DFT results

Lu2TlPb2 in I4/mmm was studied in r2SCAN, where its formation energy per atom equals -0.2 eV/atom.

Within G0W0 from r2SCAN, H2SiO2 in Im-3 is found to have a calculated difference between the direct and fundamental G0W0 band gaps without excitonic effects of 0.00 eV.